When substitutional gold (AuCu) in Cu (Fm-3m, #225) (site fraction 1/27) is calculated with r2SCAN meta-GGA, the density of states within about 0.4 eV of the Fermi energy is 0.270 states/eV per atom. We ran GGA-PBE on Si2CGe (P3m1, #156) and found that its density of states within about 0.4 eV of the Fermi energy is 0.193 states/eV per atom. When substitutional aluminum on the niobium site (AlNb) in TaNbS3Se (P3m1, #156) (site fraction 1/4) is calculated with r2SCAN+rVV10, the density of states within about 0.4 eV of the Fermi energy is 0.493 states/eV per atom. When Sn substituting for Sb in In2PSb (R3m) (1 in 7) is calculated with r2SCAN+SOC, the density of states within about 0.4 eV of the Fermi energy is 0.137 states/eV per atom. When substitutional yttrium on the scandium site (YSc) (site 1 of 2) in h-ScMnO3 (site fraction 1/6) is calculated with DFT-LDA, the density of states within about 0.4 eV of the Fermi energy is 0.155 states/eV per atom, the spin polarization near EF is -9.82 %, the net spin magnetisation per cell is 22.57 μB and the largest single-site spin moment (m_max) is 3.428 μB. When a neutral vacancy on the silicon sublattice (VSi) (site 7 of 7) in Si7C3 (Cm, #8) (30-site supercell) is calculated with GGA-PBEsol, the density of states within about 0.4 eV of the Fermi energy is 0.195 states/eV per atom. We ran GGA-PBE on a neutral Cl vacancy in Ni3PSn2Cl (R3m) (28-atom cell) and found that its density of states within about 0.4 eV of the Fermi energy is 0.545 states/eV per atom. We ran r2SCAN meta-GGA on tungsten zirconium titanium nitride (WZr2TiN4) (P4/mmm, #123) and found that its density of states within about 0.4 eV of the Fermi energy is 0.474 states/eV per atom. When niobium molybdenum tungsten selenide (NbMo2WSe8) (Pmm2, #25) is calculated with r2SCAN+D3(BJ), the density of states within about 0.4 eV of the Fermi energy is 0.304 states/eV per atom and the formation energy referenced to the Pmm2 phases of NbW3Se8 and NbMo3Se8 is -0.426 meV atom⁻¹. When neutral titanium on the gallium site (TiGa) in MAX-phase Ti2GaC (32-site supercell) is calculated with vdW-DF-cx, the density of states within about 0.4 eV of the Fermi energy is 0.494 states/eV per atom. When ScVAl2Sb2 (F222) is calculated with DFT-LDA, the density of states within about 0.4 eV of the Fermi energy is 0.618 states/eV per atom. We ran DFT-LDA on substitutional aluminum on the tin site (AlSn) in zirconium tin telluride (ZrSnTe4) (P-3m1, #164) (site fraction 1/4) and found that its density of states within about 0.4 eV of the Fermi energy is 0.407 states/eV per atom. When substitutional arsenic on the selenium site (AsSe) in NbMoS2Se2 (P-6m2, #187) (site fraction 1/8) is calculated with PBE+D3(BJ), the density of states within about 0.4 eV of the Fermi energy is 0.428 states/eV per atom. We ran GGA-PBEsol on substitutional zinc on the cobalt site (ZnCo) in cobalt nickel silicide (CoNiSi4) (Pmmn, #59) (site fraction 1/4) and found that its density of states within about 0.4 eV of the Fermi energy is 0.267 states/eV per atom. We ran GGA-PBEsol on substitutional silver on the platinum site (AgPt) (next to 12 Pt) in Pt-Au compound Pt7Au (Fm-3m, #225) (site fraction 1/28) and found that its density of states within about 0.4 eV of the Fermi energy is 1.221 states/eV per atom. When TaWMoP3 (Amm2) is calculated with GGA-PBEsol, the density of states within about 0.4 eV of the Fermi energy is 0.409 states/eV per atom. When hafnium zirconium tantalum oxide (Hf2ZrTaO8) (Amm2, #38) is calculated with GGA-PBEsol (remark: doubtful), the density of states within about 0.4 eV of the Fermi energy is 0.325 states/eV per atom. When Au (Fm-3m) is calculated with GGA-PBE (remark: doubtful: the k-mesh, or the interpolation on it, may be too coarse), the density of states within about 0.4 eV of the Fermi energy is 0.356 states/eV per atom. We ran GFN1-xTB (tight binding) on ZrSSe (P63mc, #186) (remark: doubtful: it relaxed to a cell whose proportions differ from the given one's by over 8%) and found that its density of states within about 0.4 eV of the Fermi energy is 0.582 states/eV per atom. We ran r2SCAN+D3(BJ) on a neutral Te-on-Pt antisite in PtTe2 (P-3m1) (27-atom cell) and found that its density of states within about 0.4 eV of the Fermi energy is 0.399 states/eV per atom. When rock-salt YS (Fm-3m, #225) is calculated with DFT-LDA, the density of states within about 0.4 eV of the Fermi energy is 0.472 states/eV per atom. We ran GGA-PBEsol on Mg16In2Al3Sn3 (P1) (far pair) and found that its density of states within about 0.4 eV of the Fermi energy is 0.413 states/eV per atom. When vanadium germanide (VGe3) (Pm-3n, #223) is calculated with GGA-PBE, the density of states within about 0.4 eV of the Fermi energy is 0.635 states/eV per atom, the spin polarization near EF is -10.18 % and the largest single-site spin moment (m_max) is 1.456 μB. When tungsten vanadium sulfide (WVS4) (P-6m2, #187) is calculated with PBE+D3(BJ), the density of states within about 0.4 eV of the Fermi energy is 0.294 states/eV per atom, the spin polarization near EF is -19.35 % and the largest single-site spin moment (m_max) is 0.694 μB.